Simulation summary

Y5IrIn2 (space group #62)
functional: r²SCAN
EFG tensor eigenvalue Vzz for Ir: -17.0 ×10²¹ V/m²
quadrupole asymmetry parameter for iridium: 0.33
absolute value of the nuclear quadrupole coupling constant of iridium: 336 MHz
highest NQR transition frequency for Ir: 171 MHz

MoPt12Zn3 (space group #123)
functional: r²SCAN
EFG tensor eigenvalue Vzz for Mo: 0.78 ×10²¹ V/m²
absolute value of the nuclear quadrupole coupling constant of molybdenum: 0.415 MHz
highest NQR transition frequency for Mo: 0.124 MHz

Li2HgGeO4 (space group #121)
functional: r²SCAN
EFG tensor eigenvalue Vzz for Hg: 21.9 ×10²¹ V/m²
quadrupole asymmetry parameter for mercury: 0.00

La2RuAu (space group P2/m)
functional: r²SCAN
EFG tensor eigenvalue Vzz for Au: 3.44 ×10²¹ V/m²
quadrupole asymmetry parameter for gold: 0.79
absolute value of the nuclear quadrupole coupling constant of gold: 45.5 MHz
highest NQR transition frequency for Au: 25.0 MHz

Sr2Ag3AuIn4 (space group #115)
functional: r²SCAN
EFG tensor eigenvalue Vzz for Au: 2.78 ×10²¹ V/m²
quadrupole asymmetry parameter for gold: 0.00

Ca3YAu4 (space group #229)
functional: r²SCAN
EFG tensor eigenvalue Vzz for Au: -6.95 ×10²¹ V/m²

HgIn2ZrBr6 (space group #146)
functional: r²SCAN+rVV10
EFG tensor eigenvalue Vzz for Hg: -4.03 ×10²¹ V/m²
quadrupole asymmetry parameter for mercury: 0.00
absolute value of the nuclear quadrupole coupling constant of mercury: 37.7 MHz
highest NQR transition frequency for Hg: 18.9 MHz

La6IrSb2 (space group P-62m)
functional: r²SCAN+rVV10
EFG tensor eigenvalue Vzz for Ir: 23.0 ×10²¹ V/m²
quadrupole asymmetry parameter for iridium: 0.33
absolute value of the nuclear quadrupole coupling constant of iridium: 454 MHz
highest NQR transition frequency for Ir: 231 MHz
EFG tensor eigenvalue Vzz for Sb: 1.45 ×10²¹ V/m²
quadrupole asymmetry parameter for antimony: 0.56

NbWIrPt (space group #47)
functional: r²SCAN
EFG tensor eigenvalue Vzz for Ir: -11.3 ×10²¹ V/m²
quadrupole asymmetry parameter for iridium: 0.01
absolute value of the nuclear quadrupole coupling constant of iridium: 223 MHz
highest NQR transition frequency for Ir: 111 MHz
EFG tensor eigenvalue Vzz for Pt: -7.37 ×10²¹ V/m²
quadrupole asymmetry parameter for platinum: 0.02

CuAuTe2Se2 (space group #13)
functional: r²SCAN
EFG tensor eigenvalue Vzz for Au: 21.7 ×10²¹ V/m²
quadrupole asymmetry parameter for gold: 0.30

Mg3PtAg2 (space group #123)
functional: r²SCAN
EFG tensor eigenvalue Vzz for Pt: 2.74 ×10²¹ V/m²
quadrupole asymmetry parameter for platinum: 0.00

BaIrZn2Ge (space group #123)
functional: r²SCAN
EFG tensor eigenvalue Vzz for Ir: 4.90 ×10²¹ V/m²
quadrupole asymmetry parameter for iridium: 0.00

CaPt2ZnGa (space group #119)
functional: r²SCAN
EFG tensor eigenvalue Vzz for Pt: -21.0 ×10²¹ V/m²
quadrupole asymmetry parameter for platinum: 0.12

CaOs2P2 (space group #139)
functional: r²SCAN
EFG tensor eigenvalue Vzz for Os: 12.2 ×10²¹ V/m²
quadrupole asymmetry parameter for osmium: 0.00

Ba12CuAu5 (space group #12)
functional: r²SCAN+rVV10
EFG tensor eigenvalue Vzz for Cu: 0.26 ×10²¹ V/m²
quadrupole asymmetry parameter for copper: 0.19
absolute value of the nuclear quadrupole coupling constant of copper: 1.36 MHz
highest NQR transition frequency for Cu: 0.683 MHz

CaAu2Zn10 (space group #69)
functional: r²SCAN
EFG tensor eigenvalue Vzz for Au: -13.9 ×10²¹ V/m²
quadrupole asymmetry parameter for gold: 0.13